SrZn4O5 (P3m1) / r²SCAN / cell volume per atom: 13 A^3/atom
MgZn3Te4 (P-43m), (100) surface / r²SCAN (remark: on (100), nearest to Te and Zn) / r2SCAN H2(g) dissociative chemisorption barrier: 1.289 eV / r2SCAN dissociative adsorption energy of H2 (adjacent fragments): 0.94 eV / DFT-r2SCAN transition-state energy for bond cleavage in H2: 1.29 eV
Zn7FeTa16N32 (P1) / r²SCAN / calculated electronic band gap: 0.0 eV
Cu2Pd3Se4 (P2_1/c) / GGA-PBEsol / bulk modulus: 93 GPa
Mn2Se3 (C2/m), double counting: fixed, kelvin: 600 / r2SCAN+DMFT at 600 K with a fixed double counting, paramagnetic / DMFT-calculated electronic gap of the paramagnet: 0.0 eV / DMFT long-time local moment along one axis in the paramagnetic state, maximum over sites: 4.13 μ_B / largest DMFT instantaneous on-site magnetic moment (z component): 4.24 μ_B
Sc3AgN (I4/mcm), neutral V_{N} / r²SCAN / vacancy-induced Δμ_tot: 0.00 μ_B
U2GaAl3 (R-3m) / r²SCAN / cell volume per atom: 19 A^3/atom
Zr3TeCl7 (P-3m1) / HSE / calculated min. direct gap: 1.86 eV / calculated electronic band gap Eg with SOC included: 1.11 eV